Computed values

Pt on As's site in As2Se3 in C2/m (on the 4i site with 6 Se neighbours at a mean 2.68 Å) was studied in DD-RSH-CAM (remark: this charge state isn't settled), where its nearest-neighbour Pt–Se distance, charge state +1 equals 2.47 angstrom, its off-center displacement of Pt (charge state +1) equals 0.18 angstrom, its nearest-neighbour Pt–Se distance, charge state -3 equals 2.39 angstrom and its off-center displacement of Pt (charge state -3) equals 1.40 angstrom.
Within hybrid DFT (HSE06), substitutional Pt on the Mg site in ZnMgSe2 in #115 (ordered alloy) is found to have a nearest-neighbour Pt–Se distance, charge state +1 of 2.47 angstrom, an off-center displacement of Pt (charge state +1) of 0.01 angstrom, a nearest-neighbour Pt–Se distance, charge state 0 of 2.48 angstrom, an off-center displacement of Pt (charge state 0) of 0.20 angstrom, a nearest-neighbour Pt–Se distance, charge state -1 of 2.41 angstrom and an off-center displacement of Pt (charge state -1) of 0.79 angstrom.